Compound; Symmetry; System; Method; Calculated direct gap E_g,dir [eV]
trigonal Mg2ZnO3; P-3m1, no. 164; uniaxial ε_[0001] = -1.5%, ε_⊥ = 0; GW (G₀W₀@PBE); 5.325